Simulation summary

At the RPBE ΔSCF on r2SCAN+rVV10 geometries level, a surface Ta atom (bonded to H and 10 Ta; level with the adsorbate-free surface's top heavy atom; one of 2 alike) beside reacted SiH2Cl2 (split into SiH (on Ta), H (on Ta) and 2 × Cl (on Ta)) on adsorbate-free Ta (110) facet (adsorption density 0.81 nm⁻²) (remark: its lab check passed, but had no case like this; other products may be lower) shows a core-level Ta 4f7/2 binding energy (from the Fermi level, calibrated to one measured line) of 21.83 eV and a core-level Ta 4f7/2 binding-energy shift (relative to the substrate's own line) of 0.27 eV.